Crystal & System & Functional & Remark & Ground-state Bader charge of Hf [e] & Bader charge of Hf with the core hole (hole charge included) [e] \\
\hline
hydroxylated monoclinic HfO₂(-111) surface (2.3 terminal OH/nm², 2.3 bridging OH/nm²) & surface Hf atom (bonded to 6 O, and to I of the adsorbate; 1.5 Å below the adsorbate-free surface's top heavy atom) beside reacted HI (split into I (on Hf) and H (on O)), coverage 0.76 × 10¹⁴ cm⁻² & r²SCAN on r²SCAN+rVV10 geometries & other products may be lower & 2.60 & 2.65 \\